Calculated properties

We ran r²SCAN + transition-state theory with r²SCAN vibrations on the Cu vacancy on Al/Cu-terminated D513 Cu2Al3(10-10) (lowest-energy termination, no surface reconstruction) (remark: this method missed its lab check on pure metals' adatoms; its lowest form is Cu vacancy plus Al on Cu's site plus Cu on Al's site; this ideal face wouldn't be stable in equilibrium) and found that its log10 D of the defect itself, not weighted by its concentration, in cm²/s at 300 °C across [010] is -12.0. We ran PBE0-D3(BJ)//ωB97X-D3(BJ) on the gas-phase DEA pathway of AsO(OH) with AsO⁻ as the ionic fragment and OH as the neutral fragment (remark: not checked against measurements) and found that its 0 K thermochemical limit for the reaction is 2.45 eV. When an O atom (bonded to 3 Al at 1.82 to 1.91 Å; 5.2 Å from the defect's centre; 1.4 Å into the amorphous Al2O3 from the interface at the N face (000-1) of Al0.25Ga0.75N) at an O vacancy (charge +2; 2.9 Å into the amorphous Al2O3 from the interface at the N face (000-1) of Al0.25Ga0.75N) in a stack of (0001) Al₀.₂₅Ga₀.₇₅N capped with Al₂O₃ is calculated with PBEsol ΔSCF on HSE06 geometries (remark: atoms' shifts narrowly missed their lab check; one small model of the interface; the glass has partly ordered; includes a wider rearrangement of the stack; atoms move off their sites), the O 1s core-electron binding energy shift (ΔCEBE), zeroed at the interior average of the amorphous Al₂O₃ film without the defect is 1.45 eV, the initial-state contribution to the O 1s core-level shift relative to the mean line position inside defect-free amorphous Al₂O₃ is 1.71 eV and the core-hole relaxation contribution to the O 1s chemical shift vs. the defect-free a-Al₂O₃ interior average is -0.26 eV. We ran harmonic transition-state theory on rev-vdW-DF2 on the reaction cyclo[CH(SiCl₃)CHCHCHCH]* → cyclo[CH(SiCl₂)CHCHCHCH]* + Cl* on Si-terminated NiSi₂(111) (remark: this method missed its lab check on barriers) and found that its log10 of the forward rate constant in s⁻¹ at 200 °C is -1.4, its log10 of the forward rate constant in s⁻¹ at 300 °C is 1.0, its log10 of the forward rate constant in s⁻¹ at 400 °C is 2.8, its log10 of the site-normalized backward rate constant in s⁻¹ at unit coverages, 300 °C is -5.2 and its log10 of the reaction probability per gas-surface collision at 300 °C is -5.5.